DFT (r2SCAN) predicts that Au substituting for Pt in TiPtSi (P63mc) (1 in 12) has a N(E) within ~0.4 eV of E<sub>F</sub> of 0.423 states/eV per atom.
hybrid DFT (HSE06) predicts that neutral C in an interstitial position (C<sub>i</sub>) in Zr<sub>2</sub>AuAg (P4mm) (32-atom cell) has a N(E) within ~0.4 eV of E<sub>F</sub> of 0.431 states/eV per atom.
MS-PBEl predicts that V8Se3S (I4mm) has a N(E) within ~0.4 eV of E<sub>F</sub> of 0.740 states/eV per atom.
r2SCAN+D3(BJ) gives a La-on-Hf substitution (La<sub>Hf</sub>) (site 2 of 2) in Hf<sub>2</sub>TaSnS<sub>8</sub> (P3m1) (1 in 8) a N(E) within ~0.4 eV of E<sub>F</sub> of 0.264 states/eV per atom.
hybrid DFT (HSE06) gives a neutral Mo vacancy in Ti6MoCu (I4/mmm) (32-atom cell) a N(E) within ~0.4 eV of E<sub>F</sub> of 0.936 states/eV per atom.
DFT (r2SCAN) predicts that Sc<sub>2</sub>RhIn<sub>8</sub> (P4/mmm) has a N(E) within ~0.4 eV of E<sub>F</sub> of 0.355 states/eV per atom.
optB86b-vdW gives Fe<sub>5</sub>AgGe<sub>2</sub> (Pn-3m) (far pair) a N(E) within ~0.4 eV of E<sub>F</sub> of 0.800 states/eV per atom, a spin polarization near the Fermi level of -36.23 %, a net spin magnetic moment per cell of 21.68 μ_B and a largest single-site spin moment (m<sub>max</sub>) of 2.574 μ_B.
DFT (PBEsol) predicts that a Sn-on-Nb substitution (Sn<sub>Nb</sub>) in NbMo<sub>3</sub> (P4/mmm) (1 in 8) has a N(E) within ~0.4 eV of E<sub>F</sub> of 0.621 states/eV per atom.